{"formula": "Zn4InAlO7", "sg": "P63/mmc", "xc": "DFT-LDA", "remark": "doubtful: it includes the strain energy of another functional's geometry", "formation enthalpy [eV per atom]": -1.98}